Computed values

a-In-Zn-O (cation ratio In:Zn = 1:1), In atom (bonded to 5 O at 2.03 to 2.36 Å), pristine structure from quench run 5 by r²SCAN with semicore states (remark: such values missed their lab check, which had only other elements; a learned potential made the glass) => indium-115 quadrupolar coupling C_Q -351 MHz
amorphous In-Zn oxide (In:Zn = 5:1), In atom (bonded to 5 O; to 6 O without the defect; 3.30 Å from the defect) at interstitial H (charge -1; as H on metal; nearest metals Zn at 1.7 Å, In at 2.2 Å, In at 2.4 Å, Zn at 3.1 Å and In at 3.1 Å) by r2SCAN meta-GGA (remark: such values missed their lab check, which had only other elements; a learned potential made the glass; usually not the lowest form at this charge; includes a lasting rearrangement of the glass; the sign means little, as η is near 1) => indium-115 quadrupolar coupling C_Q -243 MHz, EFG tensor asymmetry 0.99
a-In-Ga-O (cation ratio In:Ga = 2:1), In atom (bonded to 5 O; 2.69 Å from the defect) at an O vacancy holding two H (charge +2; as one H on metal and a hydroxyl; the missing O was bonded to 4 In; nearest metals In at 2.1 Å, In at 2.2 Å, In at 2.5 Å, In at 2.6 Å and Ga at 3.6 Å) by LAK on r²SCAN geometries (remark: such values missed their lab check, which had only other elements; a learned potential made the glass) => indium-115 quadrupolar coupling C_Q -164 MHz
amorphous In-Zn oxide (In:Zn = 2:1), In atom (neighbours O at 2.01, 2.01, 2.05 and 2.08 Å; nearest metal In at 3.06 Å; 2.52 Å from the defect) at an O vacancy (charge +2; the missing O was bonded to 4 In; nearest metals In at 2.4 Å, In at 2.5 Å, In at 2.5 Å, In at 2.7 Å and Zn at 3.5 Å) by LAK on r²SCAN geometries (remark: such values missed their lab check, which had only other elements; a learned potential made the glass) => indium-115 quadrupolar coupling C_Q 255 MHz, EFG tensor asymmetry 0.20
amorphous form of In$_{2}$O$_{3}$, In atom (bonded to 5 O; 3.37 Å from the defect) at an O vacancy (charge +2; the missing O was bonded to 3 In; nearest metals In at 2.3 Å, In at 2.4 Å, In at 3.3 Å, In at 3.4 Å and In at 4.0 Å) by HSE06 on r²SCAN geometries (remark: such values missed their lab check, which had only other elements; a learned potential made the glass; includes a lasting rearrangement of the glass) => indium-115 quadrupolar coupling C_Q 195 MHz
amorphous form of InGaZnO$_{4}$, In atom (bonded to 5 O; 3.27 Å from the defect) at interstitial H (charge +1; as a hydroxyl; nearest metals In at 2.5 Å, Zn at 2.5 Å, Zn at 2.5 Å, Ga at 2.8 Å and Zn at 3.1 Å) by LAK on r²SCAN geometries (remark: such values missed their lab check, which had only other elements; a learned potential made the glass) => indium-115 quadrupolar coupling C_Q 186 MHz
a-In-Ga-O (cation ratio In:Ga = 3:1), In atom (bonded to 6 O at 2.09 to 2.37 Å), pristine structure from quench run 6 by r²SCAN with semicore states (remark: such values missed their lab check, which had only other elements; a learned potential made the glass) => indium-115 quadrupolar coupling C_Q 111 MHz
amorphous In-Ga-Zn-O (In:Ga:Zn = 2:1:3), In atom (with a share of the trapped electrons; neighbours O at 2.17, 2.24, 2.27, 2.28 and 2.42 Å; nearest metal Zn at 2.87 Å; 4.22 Å from the defect) at interstitial H (charge -1; as a hydroxyl; nearest metals Zn at 2.3 Å, Zn at 2.4 Å, Ga at 2.7 Å, Zn at 2.9 Å and Ga at 3.0 Å) by r2SCAN meta-GGA (remark: such values missed their lab check, which had only other elements; a learned potential made the glass; it may ionize in a larger cell; metals trap two of the electrons, and in HSE06 such forms are almost never as stable as charge +1) => indium-115 quadrupolar coupling C_Q 188 MHz, EFG tensor asymmetry 0.75
amorphous In-Ga-Zn-O (In:Ga:Zn = 10:1:1), In atom (bonded to 5 O; 3.89 Å from the defect) at an O vacancy (charge +2; the missing O was bonded to 2 In and 1 Zn; nearest metals Zn at 1.7 Å, In at 2.5 Å, In at 2.6 Å, In at 3.4 Å and In at 3.5 Å) by LAK on r²SCAN geometries (remark: such values missed their lab check, which had only other elements; a learned potential made the glass) => indium-115 quadrupolar coupling C_Q 257 MHz
amorphous In-Ga-Zn-O (In:Ga:Zn = 3:2:1), In atom (bonded to 5 O; 2.51 Å from the defect) at interstitial H (charge +1; as a hydroxyl; nearest metals In at 2.3 Å, In at 2.5 Å, In at 2.6 Å, Zn at 2.7 Å and In at 2.8 Å) by HSE06 on r²SCAN geometries (remark: such values missed their lab check, which had only other elements; a learned potential made the glass) => indium-115 quadrupolar coupling C_Q -132 MHz
amorphous In-Ga-Zn-O (In:Ga:Zn = 3:1:1), In atom (bonded to 5 O; to 6 O without the defect; 2.27 Å from the defect) at an O vacancy (charge +2; the missing O was bonded to 2 In and 1 Ga; nearest metals Ga at 2.1 Å, In at 2.2 Å, In at 2.3 Å, In at 3.1 Å and Zn at 3.4 Å) by LAK on r²SCAN geometries (remark: such values missed their lab check, which had only other elements; a learned potential made the glass) => indium-115 quadrupolar coupling C_Q -193 MHz
amorphous In-Ga-Zn-O (In:Ga:Zn = 3:1:2), In atom (bonded to 6 O; 2.96 Å from the defect) at interstitial H (charge -1; as a hydroxyl; nearest metals Ga at 2.3 Å, Zn at 2.6 Å, In at 2.7 Å, Ga at 2.8 Å and In at 2.8 Å) by HSE06 on r²SCAN geometries (remark: such values missed their lab check, which had only other elements; a learned potential made the glass; it may ionize in a larger cell; metals trap two of the electrons, and in HSE06 such forms are almost never as stable as charge +1) => indium-115 quadrupolar coupling C_Q -128 MHz